First-principles data

| Formula | Functional | Film extinction coefficient at 365 nm | 365 nm refractive index (RI) of the film |
|---|---|---|---|
| Ruddlesden-Popper Cr2Sr3O7 | r²SCAN+U with the gap of HSE06, with independent particles | 0.47 | 2.58 |